TaHf5C4Si2 (space group P-3m1) / PET-OMat-S (machine-learned potential) / formation energy -0.86 eV per atom
Sc₃In₂N₅ (space group I4/mmm, tetragonal) / PET-MAD-S 1.6 (machine-learned potential) / formation energy -1.29 eV per atom
Ga₂AlP₃ (space group P3m1, trigonal), P3m1 configuration, 17% heteroatomic pairs / PBE+D3 (remark: doubtful: it includes the strain energy of another functional's geometry) / energy relative to the P3m1 order with 33% unlike pairs -0.587 meV/atom
Ti₃Co₃Ge₂Si (space group P6̄, hexagonal), (0001) in-plane biaxial strain of +1% / SevenNet-0 (machine-learned potential) / energy relative to the unstrained cell 1.198 meV/atom / mean in-plane stress, positive in tension 1.350 GPa
CoNiSn₂ (space group Pnnm, orthorhombic) / PET-OMat-S (machine-learned potential) / lowest optical phonon at the zone centre (negative if imaginary) 61.00 cm⁻¹
Cu₃NbSe₃S (space group R3m, rhombohedral), (112̄0) in-plane biaxial strain of +1% / r2SCAN / hole mass (harmonic mean over directions) 0.652 m_e / energy relative to the unstrained cell 1.079 meV/atom / mean in-plane stress, positive in tension 0.770 GPa
Ca4PI5 (space group I4/mmm) / PBE+D3(BJ) / formation energy -1.69 eV per atom
HgI (space group F-43m) / WC / density of states within about 0.2 eV of the Fermi level 0.810 states/eV per atom / mean Fermi velocity 3.655 10⁵ m/s